DFT results

- 2H-MoTe2 (P63/mmc), Sn on Mo's site: DD-RSH-CAM (remark: this charge state isn't settled) nearest-neighbour Sn–Te distance, charge state +1 2.87 angstrom, magnitude of the Sn displacement from its lattice site for defect charge +1 0.07 angstrom, nearest-neighbour Sn–Te distance, charge state 0 2.86 angstrom, magnitude of the Sn displacement from its lattice site for defect charge 0 0.10 angstrom, nearest-neighbour Sn–Te distance, charge state -1 2.86 angstrom, magnitude of the Sn displacement from its lattice site for defect charge -1 0.11 angstrom